DFT results

GGA-PBEsol gives Ti$_{2}$IrGe$_{5}$ (C222) a D(E) averaged from about 0.2 eV below to about 0.2 eV above E$_{F}$ of 0.508 states/eV per atom, a Voigt–Reuss–Hill shear modulus of 58.53 GPa, an E$_{VRH}$ of 154.3 GPa, a Voigt-Reuss-Hill Poisson ratio ν$_{VRH}$ of 0.318, a v$_{L}$ (polycrystal) of 4.972 km s⁻¹ and a v$_{t}$ (polycrystal) of 2.567 km s⁻¹.
LDA predicts that carborundum (P6$_{3}$/mmc) has a D(E) averaged from about 0.2 eV below to about 0.2 eV above E$_{F}$ of 0.124 states/eV per atom and a total energy with respect to the P63mc structure of 732.5 meV/atom.
PBEsol+U predicts that PrRhSi (P4/nmm) has a D(E) averaged from about 0.2 eV below to about 0.2 eV above E$_{F}$ of 4.248 states/eV per atom, an electron spin polarization in an energy window around E$_{F}$ of 25.17 % and a maximum local spin moment of 0.488 Bohr magnetons.
HSE gives Y$_{2}$GeC (R-3m) (on the lattice of Y2SnC) a D(E) averaged from about 0.2 eV below to about 0.2 eV above E$_{F}$ of 0.202 states/eV per atom and a Fermi-surface average of v$_{F}$ of 8.343 10⁵ m/s.
WC predicts that CaLa$_{2}$Ga (P4mm) has a D(E) averaged from about 0.2 eV below to about 0.2 eV above E$_{F}$ of 1.147 states/eV per atom and a Fermi-surface average of v$_{F}$ of 2.198 10⁵ m/s.
LAK gives Ti$_{2}$CuSn (P4/mmm) a D(E) averaged from about 0.2 eV below to about 0.2 eV above E$_{F}$ of 0.954 states/eV per atom and a Fermi-surface average of v$_{F}$ of 3.045 10⁵ m/s.
r²SCAN predicts that NbPt3 (P4/mmm) has a D(E) averaged from about 0.2 eV below to about 0.2 eV above E$_{F}$ of 0.759 states/eV per atom, a Fermi-surface average of v$_{F}$ of 5.718 10⁵ m/s, a directionally averaged bare plasma frequency of 7.073 eV, an ab-plane unscreened plasma frequency of 7.983 eV, an intraband plasma energy for polarisation parallel to the c axis of 4.756 eV and a product of resistivity and electron mean free path, averaged over directions of 6.471 10⁻¹⁶ Ω m².
r2SCAN+SOC predicts that IrRh$_{7}$ (Fm-3m) has a D(E) averaged from about 0.2 eV below to about 0.2 eV above E$_{F}$ of 1.241 states/eV per atom.
r2SCAN+D3(BJ) predicts that Nb5Ga (P2/m) (+1.5% uniaxial strain along [100], other dimensions held) has a D(E) averaged from about 0.2 eV below to about 0.2 eV above E$_{F}$ of 0.827 states/eV per atom.
SOGGA predicts that LaTi2Si4 (I4/mmm) has a D(E) averaged from about 0.2 eV below to about 0.2 eV above E$_{F}$ of 0.445 states/eV per atom.
GGA-PBEsol predicts that BaCdGa (P63/mmc) has a D(E) averaged from about 0.2 eV below to about 0.2 eV above E$_{F}$ of 0.889 states/eV per atom, a Voigt–Reuss–Hill shear modulus of 17.42 GPa, an E$_{VRH}$ of 44.18 GPa, an elastic stiffness coefficient c$_{11}$ of 75.09 GPa, an elastic stiffness coefficient c$_{12}$ of 24.61 GPa and an elastic stiffness coefficient c$_{13}$ of 24.77 GPa.
HSE predicts that barium silicide (P6/mmm) has a D(E) averaged from about 0.2 eV below to about 0.2 eV above E$_{F}$ of 0.455 states/eV per atom and a Fermi-surface average of v$_{F}$ of 7.091 10⁵ m/s.
r²SCAN predicts that CaPd$_{2}$Sn (R-3m) has a D(E) averaged from about 0.2 eV below to about 0.2 eV above E$_{F}$ of 0.476 states/eV per atom, a Fermi-surface average of v$_{F}$ of 7.347 10⁵ m/s, a directionally averaged bare plasma frequency of 6.411 eV, an ab-plane unscreened plasma frequency of 7.014 eV, an intraband plasma energy for polarisation parallel to the c axis of 4.991 eV and a product of resistivity and electron mean free path, averaged over directions of 10.70 10⁻¹⁶ Ω m².
mBEEF predicts that TaTiSi (P-62m) has a D(E) averaged from about 0.2 eV below to about 0.2 eV above E$_{F}$ of 0.720 states/eV per atom.
HSE gives LaCuTe (P-6m2) a D(E) averaged from about 0.2 eV below to about 0.2 eV above E$_{F}$ of 0.105 states/eV per atom.
HSE predicts that BaCuSn (P-6m2) has a D(E) averaged from about 0.2 eV below to about 0.2 eV above E$_{F}$ of 0.509 states/eV per atom, a Fermi-surface average of v$_{F}$ of 5.571 10⁵ m/s, a Voigt–Reuss–Hill shear modulus of 12.88 GPa, an E$_{VRH}$ of 34.90 GPa, an elastic stiffness coefficient c$_{11}$ of 62.99 GPa and an elastic stiffness coefficient c$_{12}$ of 50.75 GPa.
HSE gives PdCuZn$_{2}$ (Fm-3m) a D(E) averaged from about 0.2 eV below to about 0.2 eV above E$_{F}$ of 0.254 states/eV per atom and a Fermi-surface average of v$_{F}$ of 13.54 10⁵ m/s.
r²SCAN gives CdI2-type titanium(IV) telluride a D(E) averaged from about 0.2 eV below to about 0.2 eV above E$_{F}$ of 0.423 states/eV per atom and a Fermi-surface average of v$_{F}$ of 4.001 10⁵ m/s.
rSCAN gives SrCuP (P-6m2) a D(E) averaged from about 0.2 eV below to about 0.2 eV above E$_{F}$ of 0.178 states/eV per atom and a Fermi-surface average of v$_{F}$ of 3.265 10⁵ m/s.
rev-vdW-DF2 gives PdSbSe (Pmn21) a D(E) averaged from about 0.2 eV below to about 0.2 eV above E$_{F}$ of 0.499 states/eV per atom.
LDA gives CaLaPd$_{2}$Sb$_{2}$ (P-3m1) a D(E) averaged from about 0.2 eV below to about 0.2 eV above E$_{F}$ of 0.535 states/eV per atom.
SOGGA predicts that TiRhZn (P4mm) has a D(E) averaged from about 0.2 eV below to about 0.2 eV above E$_{F}$ of 0.547 states/eV per atom.
HSE predicts that TiTa4Mo (C2/m) has a D(E) averaged from about 0.2 eV below to about 0.2 eV above E$_{F}$ of 0.912 states/eV per atom, a Voigt–Reuss–Hill shear modulus of 74.54 GPa, an E$_{VRH}$ of 198.3 GPa, a Voigt-Reuss-Hill Poisson ratio ν$_{VRH}$ of 0.330, a v$_{L}$ (polycrystal) of 4.622 km s⁻¹ and a v$_{t}$ (polycrystal) of 2.328 km s⁻¹.
TPSS predicts that PdAuCuIn (Pmmm) has a D(E) averaged from about 0.2 eV below to about 0.2 eV above E$_{F}$ of 0.366 states/eV per atom and a Fermi-surface average of v$_{F}$ of 7.641 10⁵ m/s.